Calculations on Ba<sub>2</sub>Ni<sub>2</sub>Zn in R-3m with r²SCAN+rVV10 yield an exfoliation energy of 36.9 meV/Å², an exfoliation energy of 114 meV/atom, an exfoliation energy from a better stacking of 38.0 meV/Å², a layer work function of 2.51 eV and a layer thickness between outermost nuclei of 4.94 Å. Calculations on PdCrTe<sub>4</sub> in C2/m with r²SCAN+rVV10 yield an exfoliation energy of 28.1 meV/Å², an exfoliation energy of 129 meV/atom, an exfoliation energy without relaxing the layer of 37.6 meV/Å², an exfoliation energy from a better stacking of 28.9 meV/Å² and a layer states at Fermi level of 0.25 per eV per atom. Calculations on SnI<sub>2</sub> in P6<sub>3</sub>mc with r²SCAN+rVV10 yield an exfoliation energy of 12.1 meV/Å², an exfoliation energy of 70 meV/atom and a layer ionisation energy of 6.02 eV. Calculations on WTe2 in C2/m with r²SCAN+rVV10 yield an exfoliation energy of 20.8 meV/Å², an exfoliation energy of 76 meV/atom, a layer states at Fermi level of 0.13 per eV per atom, a layer band overlap of 0.06 eV and a layer work function of 4.64 eV. With r²SCAN+rVV10, we obtain for NbO<sub>2</sub>I in Pnma an exfoliation energy of 17.1 meV/Å², an exfoliation energy of 32 meV/atom and a layer ionisation energy of 5.93 eV. With r²SCAN+rVV10, we obtain for GdSeI in Pmmn an exfoliation energy of 12.2 meV/Å², an exfoliation energy of 50 meV/atom and a layer ionisation energy of 6.72 eV. With r²SCAN+rVV10, we obtain for C12H8CuN4O2 in P21 an exfoliation energy of 12.1 meV/Å², an exfoliation energy of 16 meV/atom, a layer ionisation energy of 5.20 eV, a layer electron affinity of 3.82 eV and a layer net moment of 1 μB per formula unit. With r²SCAN+rVV10, we obtain for Nb<sub>2</sub>PdSe<sub>2</sub>S<sub>4</sub> in C2/m an exfoliation energy of 23.0 meV/Å², an exfoliation energy of 78 meV/atom, a layer states at Fermi level of 0.16 per eV per atom, a layer band overlap of 0.58 eV and a layer work function of 5.49 eV. With r²SCAN+rVV10, we obtain for PbPuBr6 in C2/m an exfoliation energy of 12.1 meV/Å², an exfoliation energy of 74 meV/atom and a layer ionisation energy of 6.96 eV. With r²SCAN+rVV10, we obtain for SnS2 in R-3m an exfoliation energy of 9.4 meV/Å², an exfoliation energy of 36 meV/atom and an exfoliation energy from a better stacking of 16.1 meV/Å². Calculations on ScPaTe4 in C2/m with r²SCAN+rVV10 yield an exfoliation energy of 17.7 meV/Å², an exfoliation energy of 90 meV/atom, an exfoliation energy from a better stacking of 18.0 meV/Å² and a layer ionisation energy of 5.94 eV. Calculations on CuNi(CN)<sub>4</sub> in Cmcm with r²SCAN+rVV10 yield an exfoliation energy of 14.5 meV/Å², an exfoliation energy of 70 meV/atom, a layer ionisation energy of 6.52 eV and a layer electron affinity of 4.88 eV. With r²SCAN+rVV10, we obtain for Ni2AsS2 in P63/mmc an exfoliation energy of 33.0 meV/Å², an exfoliation energy of 70 meV/atom, a layer states at Fermi level of 0.37 per eV per atom, a layer work function of 6.00 eV and a layer thickness between outermost nuclei of 4.60 Å. Calculations on C<sub>2</sub>H<sub>5</sub>ClZn in Pbca with r²SCAN+rVV10 yield an exfoliation energy of 11.7 meV/Å², an exfoliation energy of 12 meV/atom, a layer ionisation energy of 6.35 eV and a layer electron affinity of 2.17 eV. Calculations on Zn<sub>2</sub>SiTe<sub>4</sub> in P-42m with r²SCAN+rVV10 yield an exfoliation energy of 14.8 meV/Å², an exfoliation energy of 88 meV/atom and an exfoliation energy from a better stacking of 18.2 meV/Å². With r²SCAN+rVV10, we obtain for In2Te2S in C2/m an exfoliation energy of 15.6 meV/Å², an exfoliation energy of 80 meV/atom, a layer ionisation energy of 5.91 eV and a layer electron affinity of 4.26 eV.